Computed values

According to r²SCAN+rVV10, the reaction Si-O + H2O → Si-OH + H-O of one molecule with one Si-O bond in amorphous Si40O70 cell representing SiOₓ at x = 1.75 (at one 1.63 Å bond picked as typical, with the attacked Si bonded to 4 O, and the leaving O to 2 Si at an angle of 139° to the bond, with the molecule beside it, before it reacts) (remark: the glass is a bond-switching model) has a Si–O distance for the scissile bond (attacked to departing atom) of 1.62 Å, a separation between the Si under attack and the incoming molecule's O of 3.23 Å, a d(O_molecule–H_transferred) of 0.97 Å and an O(leaving)–H(transferred) distance of 3.80 Å.

According to HSE06 on r²SCAN+rVV10 geometries, α-PbO2-type TiO2 with 1 Pb for Ti and 1 O vacancy in 16 formula units (lowest arrangement found, stress-free) (remark: the same calculation in r2SCAN+rVV10 missed its lab check; the rutile cell is partly reconstructed; the rutile cell can't hold a distortion that may lower it; the α-PbO2-type cell is partly reconstructed; these methods wrongly put other TiO2 phases below rutile; the α-PbO2-type cell's phonons weren't tested) has an E − E_rutile of -37.0 meV per formula unit.

According to rev-vdW-DF2, NH-precovered Rh(111) (7.9 NH per nm²) with adsorbed NH2NH (1.01 nm² cell) has a net atoms-in-molecules (AIM) charge of the adsorbate of -0.21 e, a Δφ on adsorption of -0.14 eV and a highest unscaled harmonic adsorbate frequency ω_max of 3388 cm-1.

At the r²SCAN level, an O atom (bonded to 1 Ga and 2 Zn; 3.79 Å from the defect) at interstitial H (charge +1; as a hydroxyl; nearest metals Ga at 2.4 Å, Zn at 2.5 Å, Zn at 2.7 Å, Zn at 2.7 Å and Zn at 3.2 Å) in low-density a-InGaZnO4 model with ρ = 4.75 g·cm⁻³ (remark: not checked against measurements; a learned potential made the glass; without the cell's charged background, about 0.2 eV higher per unit of positive charge; with the core hole its sign may differ) shows an O 1s BE shift (initial state only) vs. mean O BE of the defect-free film of -0.64 eV and an initial-state chemical shift of the O 1s XPS binding energy from the same atom's defect-free value of 0.13 eV.

According to scalar-relativistic r²SCAN, an isolated neutral C–Cs atom pair (lowest electronic state found, the interaction energy over the bare nuclei's repulsion) (remark: not checked against measurements) has a V(r)/[Z₁Z₂e²/(4πε₀r)] at a separation of 0.45 Å of 0.0895, a V(r)/[Z₁Z₂e²/(4πε₀r)] at a separation of 0.5 Å of 0.0743, a V(r)/[Z₁Z₂e²/(4πε₀r)] at a separation of 0.6 Å of 0.0515, a V(r)/[Z₁Z₂e²/(4πε₀r)] at a separation of 0.7 Å of 0.0367, a V(r)/[Z₁Z₂e²/(4πε₀r)] at a separation of 0.8 Å of 0.0270 and a V(r)/[Z₁Z₂e²/(4πε₀r)] at a separation of 0.9 Å of 0.0201.

At the ωB97M-V//ωB97X-D3(BJ) level, the vapor-phase conversion of MoOCl4 and AlI3 into MoOCl3I and AlClI2 by exchange of ligands (remark: not checked against measurements) shows a molar reaction enthalpy ΔrH at T = 298 K of -10.3 kJ/mol, a reaction Gibbs energy ΔrG at 100 °C and 1 bar of -19.6 kJ/mol, a reaction Gibbs energy ΔrG at 200 °C and 1 bar of -22.1 kJ/mol, a reaction Gibbs energy ΔrG at 300 °C and 1 bar of -24.7 kJ/mol and a reaction Gibbs energy ΔrG at 400 °C and 1 bar of -27.2 kJ/mol.

At the r²SCAN level, a nearest-neighbor S_O–O_i pair in baddeleyite-type hafnium oxide (charge -2, on the O site with 3 Hf at 2.04 to 2.14 Å) shows a QTAIM charge of a single O atom 2.8 Å away from the defect centre of -1.28 e, a QTAIM charge of a single O atom 3.1 Å away from the defect centre of -1.29 e, a QTAIM charge of a single O atom 3.2 Å away from the defect centre of -1.27 e, a QTAIM charge of a single Hf atom 3.3 Å away from the defect centre of 2.64 e, a QTAIM charge of a single O atom 3.3 Å away from the defect centre of -1.35 e and an average net Bader charge of 2 oxygen atoms at a distance of 3.4 Å from the defect centre of -1.31 e.

According to harmonic transition-state theory on RPBE//rev-vdW-DF2, PF2O* → PF2* + O* on Co(0001) has a log10(k1/s⁻¹), forward step, T = 200 °C of -0.1, a log10(k1/s⁻¹), forward step, T = 300 °C of 2.1, a log10(k1/s⁻¹), forward step, T = 400 °C of 3.7 and a lg(k_rev/s⁻¹) at 300 °C, site-normalised, unit coverages of 4.1.

According to r²SCAN+rVV10, one CO molecule in amorphous SiO2 with one OH group to six Si (modelled as Si36O75H6) (at one cell's bottleneck, in a ring of 7 Si and 7 O atoms, centred 2.08 Å from the nearest atom of the undisturbed glass, closest contact O to O 2.45 Å) (remark: the glass is a bond-switching model) has a hopping distance for the barrier crossing of 4.9 Å, a largest net host-atom displacement for the hop across the barrier of 1.4 Å, a hopping barrier for that one jump from its shallower minimum, using coarser settings of 0.25 eV and a diffusion barrier of that individual hop from its more stable site, with coarser settings of 1.15 eV.

At the r²SCAN+rVV10 level, a shorted capacitor of wurtzite Al0.67Sc0.33N (0001) between Si-ended NiSi2(111) electrodes (8 cation planes thick, ordered alloy with zigzag chains of the rarer cation, fluorite-type NiSi2 strained to fit the film, abrupt single-domain model) (remark: not checked against measurements) shows an out-of-plane zero-field polarization of the structure at the film center, relative to the layered hexagonal phase of 106.8 μC/cm2, an electric displacement field at the center of the film of 107.1 μC/cm2, an out-of-plane strain ε33 at the film's midplane (reference: bulk at the same in-plane lattice) of 0.2 % and an avg. out-of-plane polar cation–anion offset (bulk) of 0.50 Å.

At the rev-vdW-DF2 level, ClF3 on the 0.25 ML fcc-O (2×2) precovered Ir(111) surface (coverage 0.98 per nm², reacted: split into Cl (on Ir) and 3 × F (on Ir), 3 Cl-F bonds opened) (remark: not checked against measurements; other products may be lower) shows a reactive adsorption energy from the gas (negative if exothermic) of -6.47 eV.

According to RPBE//r²SCAN+rVV10, the reaction Ti* + 4 F* + 4 HCl(g) → Ti vacancy + TiCl4(g) + 4 HF(g) at a top Ti atom (originally bonded to 4 O and 2 F) on anatase TiO2(101) fluorinated to 10.3 F per nm² (1.16 nm² cell) (remark: r2SCAN+rVV10 missed its lab check on which materials etch) has an overall energy of reaction per atom etched of 2.18 eV.